DFT results

According to r²SCAN, ordered InTe0.5S0.5 in Ima2, #46 (pressurized to 1 GPa) has a volume per atom of 29 Å³/atom.